According to r2SCAN ΔSCF on HSE06 geometries, a Si atom (bonded to 4 O at 1.61 to 1.65 Å; 4.7 Å from the defect's centre; 4.1 Å into the amorphous SiO2 from the interface) at a Si dangling bond (backed by three O) (charge 0; spin moment 1 μB; 3.5 Å into the amorphous SiO2 from the interface) in a stack of model 2 of the SiO₂/Si(110) interface (remark: atoms' shifts narrowly missed their lab check; one small model of the interface; the mean of any spin-split line; the frozen core made Si's shifts 12% too large in test molecules) has a Si 2p binding energy shift with respect to the same atom without the defect of 0.01 eV. According to PBEsol ΔSCF on r2SCAN geometries, the boron-nitrogen pair (BSi–NSi) in diamond cubic Si (charge 0, atom: Si with 1 N at 1.84 Å and 3 Si at 2.37 to 2.43 Å, 1.8 Å from the defect) (remark: such values missed their lab check; one k-point can split like atoms by about 0.3 eV; the frozen core may make Si's shifts 10 to 20% too large) has a Si 2p core-level shift relative to the perfect crystal of 0.86 eV. At the r2SCAN ΔSCF on HSE06 geometries level, a Si atom (bonded to 3 N at 1.76 to 2.03 Å; 3.7 Å from the defect's centre; 5.4 Å into the amorphous Si3N4 from the interface) at an N vacancy (charge -3; 5.8 Å into the amorphous Si3N4 from the interface) in a stack of SiO₂ on the Si₃N₄ substrate (remark: atoms' shifts narrowly missed their lab check; one small model of the interface; atoms move off their sites; the frozen core made Si's shifts 12% too large in test molecules) shows a Si 2p binding energy shift with respect to the same atom without the defect of -3.46 eV. At the r2SCAN ΔSCF on HSE06 geometries level, a Si atom (bonded to 1 H at 1.48 Å and 3 C at 1.86 to 1.88 Å; bonded to the added H; 0.9 Å into the 4H-SiC from the interface at the Si face (0001) of 4H-SiC) at interstitial H (charge 0; spin moment 1 μB; 0.6 Å into the amorphous SiO2 from the interface at the Si face (0001) of 4H-SiC) in a stack of SiO₂ on 4H-SiC(0001) and (000-1) (remark: atoms' shifts narrowly missed their lab check; one small model of the interface; the mean of any spin-split line; the frozen core made Si's shifts 12% too large in test molecules) shows a Si 2p binding energy shift with respect to the same atom without the defect of -0.22 eV. At the PBEsol ΔSCF on HSE06 geometries level, a Si atom (bonded to 1 O at 1.71 Å and 2 Si at 2.45 Å; 0.0 Å from the defect's centre; at the Si/SiO2 interface at the channel's lower face) at a Si dangling bond (backed by two Si and one O) (charge -1; at the Si/SiO2 interface at the channel's lower face) in a stack of HfO₂/SiO₂:N/Si(001) (remark: atoms' shifts narrowly missed their lab check; one small model of the interface; the frozen core made Si's shifts 12% too large in test molecules) shows a Si 2p binding energy shift with respect to the same atom without the defect of -1.37 eV, a Si 2p chemical shift due to initial-state effects, relative to the same atom in the defect-free system of -1.09 eV and a ΔEB^final(Si 2p), screening term only, vs. the same atom without the defect of -0.28 eV. According to HSE06 ΔSCF, a Si atom (bonded to 4 O at 1.58 to 1.65 Å; 0.8 Å into the amorphous SiO2 from the interface) in a stack of bilayer model 2 of a-HfO₂ on top of a-SiO₂ (remark: atoms' shifts narrowly missed their lab check; one small model of the interface; the frozen core made Si's shifts 12% too large in test molecules) has a core-level shift (CLS) of Si 2p from its mean binding energy at interior sites of the amorphous SiO₂ of -0.74 eV. At the r2SCAN ΔSCF level, the phosphorus-vacancy pair (PSi–VC) in 4H-SiC (P6₃mc) (4H polytype, charge -1, on the C site with 4 Si at 1.89 Å and the Si site with 4 C at 1.89 to 1.90 Å, atom: Si with 3 C at 1.96 to 2.10 Å and 2 Si at 2.51 to 2.53 Å, 1.4 Å from the defect) (remark: such values missed their lab check; the frozen core may make Si's shifts 10 to 20% too large) shows a Si 2p XPS chemical shift vs. the equivalent site in the defect-free crystal of -0.80 eV, a Si 2p BE shift referenced to the mean over Si sites in the pristine host of -0.78 eV, an initial-state component of the silicon 2p XPS chemical shift, referenced to the same crystallographic site in the defect-free host of -0.29 eV and a screening contribution to the Si 2p binding-energy shift with respect to the corresponding site in the pristine crystal of -0.51 eV. At the HSE06 ΔSCF level, a Si atom (bonded to 1 H at 1.67 Å and 4 Si at 2.35 to 2.54 Å; bonded to the added H; 8.8 Å into the Si from the interface) at interstitial H (charge -1; 7.9 Å into the Si from the interface) in a stack of (001)Si/Si₄O₅N₂ structure (remark: atoms' shifts narrowly missed their lab check; one small model of the interface; the frozen core made Si's shifts 12% too large in test molecules) shows a Si 2p binding energy shift with respect to the same atom without the defect of -0.50 eV.